Simulation summary

r²SCAN run on ZnNi₄ (space group R3̄m), (101̄1)-oriented surface, 4.3 Å film finished: mean NN distance = 2.365 angstrom, slab thickness between the outermost nuclei = 3.862 angstrom
HSE06 run on AlNbHf₂ (space group P4/mmm), neutral aluminum-on-hafnium antisite defect, 32-atom cell finished: electronic density of states near the Fermi level (within about 0.4 eV) = 0.657 states/eV per atom
PBEsol run on PdRb₂Cl₃I (space group Amm2), (110)-oriented surface, 8.2 Å film finished: IP = 5.18 eV
PBEsol run on SnTiS₄ (space group P2₁/c), (001)-oriented surface, 12.2 Å film finished: electron affinity χ = 5.32 eV
OFR2 run on AlGaCo₂Ir₂Ti₂ (space group P4̄m2), neutral aluminum-on-gallium antisite defect, 32-atom cell, from the pure elements (remark: doubtful: it includes the strain energy of another functional's geometry) finished: defect formation energy = -0.67 eV
MACE-MPA-0 (machine-learned potential) run on Sc8Si4CN (space group Cmmm) finished: B0 = 102 GPa
HSE12s run on TlCsF₂ (space group C2/m), (010)-oriented surface, 8.3 Å film (remark: doubtful: it includes the strain energy of another functional's geometry) finished: surface energy σ = 0.11 J/m²
r²SCAN run on CuNiPdLa₂ (space group P2₁/m), (010)-oriented surface, 8.3 Å film finished: surface energy σ = 1.12 J/m²